Li2TaNbO6 in R3 / GGA-PBEsol / mixing energy relative to LiNbO3 and LiTaO3 in the R-3 structure: 1.035 meV atom⁻¹